r2SCAN+rVV10//rev-vdW-DF2 gives the surface reaction O2(a) → 2 O(a) on iridium (111) precovered with 2.5 Me-amd per square nanometre (1.61 nm² cell, Me-amd: N,N'-dimethylacetamidinate) (remark: the same calculation in rev-vdW-DF2 missed its lab check on clean surfaces' barriers; an adsorbed state may be short-lived) a forward barrier E_a,fwd, referenced to the adsorbed reactant of 0.12 eV.
HISS gives a Ga dangling bond (backed by three N) with Zn in place of the Ga near the interface of Al2O3 on Al0.25Ga0.75N(0001) (depth 0.8 Å in the Al0.25Ga0.75N, Ga-polar (0001) face against Al2O3, interface 1) (remark: one site in one model; shallow levels aren't counted) a q (E_VBM ≤ E_F ≤ E_CBM, Al0.25Ga0.75N) of 0.00 e.